{"compound": "orthorhombic ZnSnF4(010) surface", "space_group": "Pnna", "method": "r2SCAN meta-GGA", "E_vac − E_VBM [eV]": 5.93}
{"compound": "tetragonal RbBa2TiO4F(101) surface", "space_group": "I4/mcm", "method": "r2SCAN meta-GGA", "E_vac − E_VBM [eV]": 5.14}
{"compound": "BeO", "space_group": "P42/mnm", "system": "(100) surface", "method": "r2SCAN meta-GGA", "E_vac − E_VBM [eV]": 7.20}
{"compound": "monoclinic CaAlTiN3(010) surface", "space_group": "Cc", "method": "r2SCAN meta-GGA", "E_vac − E_VBM [eV]": 4.23}
{"compound": "cubic LaPdBi(100) surface", "space_group": "F-43m", "method": "r2SCAN meta-GGA", "E_vac − E_VBM [eV]": 3.58}
{"compound": "orthorhombic CoFe2Te3(001) surface", "space_group": "Pmmn", "method": "r2SCAN meta-GGA", "E_vac − E_VBM [eV]": 4.84}
{"compound": "trigonal BeGaAsTe(11-20) surface", "space_group": "P3m1", "method": "r2SCAN+rVV10", "E_vac − E_VBM [eV]": 5.34}
{"compound": "monoclinic Tl2MgGeSe4(001) surface", "space_group": "C2/c", "method": "r2SCAN+rVV10", "E_vac − E_VBM [eV]": 5.69}
{"compound": "YSb3S6", "space_group": "Pmn21", "system": "(010) surface", "method": "r2SCAN meta-GGA", "E_vac − E_VBM [eV]": 5.54}
{"compound": "tetragonal PbCdTe2(102) surface", "space_group": "I-42d", "method": "r2SCAN meta-GGA", "E_vac − E_VBM [eV]": 4.89}
{"compound": "GeSi2O6", "space_group": "P43212", "system": "(103) surface", "method": "r2SCAN meta-GGA", "E_vac − E_VBM [eV]": 7.54}
{"compound": "Sm4Ti3O12", "space_group": "R-3", "system": "(0001) surface", "method": "r2SCAN meta-GGA", "remark": "4f levels left out", "E_vac − E_VBM [eV]": 6.13}
{"compound": "ZnSi3P2", "space_group": "Cmc21", "system": "(110) surface", "method": "r2SCAN meta-GGA", "E_vac − E_VBM [eV]": 5.26}
{"compound": "monoclinic strontium metaniobate(012) surface", "method": "r2SCAN meta-GGA", "E_vac − E_VBM [eV]": 6.07}
{"compound": "tetragonal Li2AuAlAs2(110) surface", "space_group": "I-42d", "method": "r2SCAN meta-GGA", "E_vac − E_VBM [eV]": 4.30}
{"compound": "hexagonal LiBaSb(10-12) surface", "space_group": "P63/mmc", "method": "r2SCAN+rVV10", "E_vac − E_VBM [eV]": 3.48}